Simulation summary

r2SCAN meta-GGA gives Fe3CoN4 in P-43m (+1% biaxial strain in the (001) plane) a density of states within about 0.2 eV of the Fermi level of 0.440 states/eV per atom, an energy relative to the unstrained cell of 1.756 meV/atom and a mean in-plane stress, positive in tension of 3.073 GPa.
BLYP predicts that Ni3Pb in Pm-3m has a density of states within about 0.2 eV of the Fermi level of 0.802 states/eV per atom and a mean Fermi velocity of 1.165 10⁵ m/s.
LAK predicts that Al3CuRh4 in R-3m, #166 has a density of states within about 0.2 eV of the Fermi level of 0.340 states/eV per atom.
DFT-LDA gives BiK2O6Ru in Fm-3m, #225 a density of states within about 0.2 eV of the Fermi level of 0.742 states/eV per atom and a largest spin moment on one atom of 0.000 μB.
AM05 gives C2GaNb4P in P-6m2, #187 (pressure: 3 GPa) a density of states within about 0.2 eV of the Fermi level of 0.369 states/eV per atom.
r2SCAN meta-GGA predicts that FeGeMn in Pmmn, #59 (ε_biax = +2.4% in the (001) plane) has a density of states within about 0.2 eV of the Fermi level of 0.540 states/eV per atom, a spin polarisation near the Fermi level of -36.90 %, a largest spin moment on one atom of 3.555 μB, an orbital moment of the most magnetic element of 0.017 μB, an energy relative to the unstrained cell of 7.707 meV/atom and a mean in-plane stress, positive in tension of 3.366 GPa.
DFT (PBEsol) gives MgZr4N5 in I4/m a density of states within about 0.2 eV of the Fermi level of 0.224 states/eV per atom.
DFT (PBEsol) gives BaAlTe2F in P4/mmm a density of states within about 0.2 eV of the Fermi level of 0.223 states/eV per atom, a shear modulus (Hill average) of 32.94 GPa, a Young's modulus (Hill average) of 81.85 GPa, an elastic constant C11 of 98.19 GPa, an elastic constant C12 of 25.00 GPa and an elastic constant C13 of 33.53 GPa.